With r2SCAN+rVV10, we obtain for AlN(11$\bar{2}$0)/IrF$_3$(01$\bar{1}$2) an ideal work of separation of 2.34 J m⁻², a minimum distance across the interface d$_{min}$ of 1.80 Å and an interface dipole of -1.57 eV. Calculations on F-43m AlP(110) on I-42d CuAlSe2(110), fit 2 with r2SCAN+rVV10 yield a work of separation W$_{sep}$ of 0.63 J m⁻², a closest atomic contact across the interface of 2.24 Å and an interface dipole of 0.06 eV. Calculations on the Ag(001)/Ta-terminated TaB$_2$(0001) interface with r2SCAN+rVV10 yield an ideal work of separation of 3.21 J m⁻², a W$_{ad}$ (capped at 2γ_metal) of 2.59 J m⁻², a θ$_c$ of 0 deg and a film–substrate separation of 2.32 Å. Calculations on Pnma Ir3Si4(100) on R-3m NaTmS2(10-11) with r2SCAN+rVV10 (remark: this method failed a lab check: work of separation) yield an ideal work of separation of 1.13 J m⁻². With r2SCAN+rVV10, we obtain for rhombohedral GeTe(11$\bar{2}$0)/MgTe$_2$O$_5$(001) an ideal work of separation of 0.24 J m⁻², a minimum distance across the interface d$_{min}$ of 3.25 Å and an interface dipole of 0.16 eV. With r2SCAN+rVV10, we obtain for AlB2-type YSi$_2$(11$\bar{2}$0)/BaO$_2$H$_2$(001) (remark: this method failed a lab check: work of separation) an ideal work of separation of 1.00 J m⁻². Calculations on VN(100)/InGaSb$_2$(001) [zincblende (100)] with r2SCAN+rVV10 (remark: this method failed a lab check: work of separation) yield an ideal work of separation of 0.65 J m⁻². Calculations on Ti$_2$C(111)/Ti$_2$AlN(0001) with r2SCAN+rVV10 yield an ideal work of separation of 6.07 J m⁻², a minimum distance across the interface d$_{min}$ of 2.12 Å and a contact potential across the interface of 0.33 eV.